Computed values

[r2SCAN] caesium selenite (space group P-3m1): V/N = 25.1 Å³/atom
[r2SCAN] AgGa6Sn (space group P-1): average net Bader charge per Ag atom = -0.27 e, average net Bader charge per Ga atom = 0.03 e, average net Bader charge per Sn atom = 0.07 e
[r2SCAN] ordered Mg0.75Zn0.25Ga3 (space group P4/mmm): mean atoms-in-molecules (AIM) basin volume for Mg = 6.3 Å3, mean atoms-in-molecules (AIM) basin volume for Zn = 15.3 Å3, mean atoms-in-molecules (AIM) basin volume for Ga = 20.6 Å3
[r²SCAN shifted to the HSE06 gap] KCN4HO5 (space group Cc): real part of the refractive index for E ∥ c at 589 nm = 1.54, refractive index along a* (λ = 589 nm) = 1.83, n_b(589 nm) = 1.83